{"formula": "Ga3PdPt2Sc3", "sg": "P-62m", "xc": "r²SCAN", "Sc 3d electron count per atom (filled states)": 1.8, "E_F-referenced center of mass of the occupied Sc 3d partial DOS [eV]": -2.41, "Pd 4d electron count per atom (filled states)": 9.2, "E_F-referenced center of mass of the occupied Pd 4d partial DOS [eV]": -3.69, "Pt 5d electron count per atom (filled states)": 8.9, "E_F-referenced center of mass of the occupied Pt 5d partial DOS [eV]": -3.77}